Computed values

At the r²SCAN level, zinc telluride (ZnTe) (space group F-43m) shows a directionally averaged hole effective mass (harmonic mean) of 0.228 m_0. When it is measured, the hole mass is 0.6 m_e (300 K).
According to MACE-MPA-0 (machine-learned potential), AlGaN₂ (space group P4/mmm) has a frequency of the lowest Γ-point optical mode (negative values denote imaginary frequencies) of 176.2 cm⁻¹.
At the GGA-PBE level, Nb₂TaTiN₄ (space group P4/mmm) shows an electronic density of states near the Fermi level (within about 0.2 eV) of 0.467 states/eV per atom.
At the GGA-PBEsol level, ZnLiC₁₂ (space group P6/mmm) (+0.8% (11-20) biaxial strain) shows a calculated bandgap energy of 0.00 eV.
At the GGA-PBEsol level, SnMo₂TiS₈ (space group C2/m) (uniaxial [100] strain of +1.5%) shows a longest Mo bond length in the first coordination shell of 2.412 Å and a mean transverse normal strain of -0.288 %.
According to GGA-PBEsol, Au₃LiO₂ (space group R-3m) has a directionally averaged hole effective mass (harmonic mean) of 0.243 m_0.
At the PET-OMat-S (machine-learned potential) level, IrRhAl2 (space group P4/mmm) (-1% biaxial strain in the (001) plane) shows an E_strained − E_unstrained of 2.475 meV/atom and a ⟨σ_∥⟩ (tension positive) of -2.826 GPa.
At the GW (G0W0@PBE) level, cubic gallium monophosphide shows a calculated direct gap E_g,dir of 2.348 eV. Measurements on GaP (F-43m) find a smallest direct gap of 2.78 eV (zincblende, 300 K).
According to PW91, NiCoMn₂ (space group Pmmm) (at a pressure of 4 GPa) has a magnetic moment of 0.00 μB per atom.
According to GGA-PBE, CrYB₃C (space group Pbam) has a formation energy from the elements of -0.45 eV per atom.
At the r²SCAN level, AgSbSe2 (space group P4/mmm) (+0.75% uniaxial strain along [110]) shows a length of lattice vector a of 4.101 Å, a c of 5.615 Å, a crystal density of 6.815 g/cm^3, a mean NN distance of 2.807 Å, a min. Ag–1NN distance of 2.807 Å and a longest Ag bond length in the first coordination shell of 2.913 Å. In the lab, unstrained AgSbSe2 (halite, Fm-3m) shows a density of 6.6 g/cm³.
At the r²SCAN level, Ba2LaTaO6 (space group R-3) (+3% biaxial strain in the (0001) plane) shows a calculated direct gap E_g,dir of 3.981 eV.